Formula	Case	Theory	Remark	Initial-state In 1s core-level shift (CLS) from the mean In binding energy in the defect-free film [eV]	In 1s binding energy shift without final-state effects, relative to the same atom in the absence of the defect [eV]
InGaZnO4 in the amorphous phase	In atom (bonded to 5 O; 2.78 Å from the defect) at an O vacancy (charge +2; the missing O was bonded to 2 In, 1 Ga and 1 Zn; nearest metals Ga at 2.1 Å, In at 2.4 Å, Zn at 2.6 Å, In at 2.8 Å and Zn at 3.2 Å)	DFT-r2SCAN	not checked against measurements; a learned potential made the glass; includes a lasting rearrangement of the glass; without the cell's charged background, about 0.2 eV higher per unit of positive charge; with the core hole its sign may differ	-0.22	0.01